Within HSE06 with spin–orbit coupling, In0.25Ga0.75As0.125P0.875/In0.0625Al0.3125Ga0.625As on Al0.75Ga0.25As(001) is found to have a conduction band offset E_c(second layer) − E_c(first layer) of -0.0492 eV, a valence band offset E_v(first layer) − E_v(second layer) of -0.165 eV, a computed band gap of the first layer of 1.85 eV and a computed band gap of the second layer of 1.64 eV.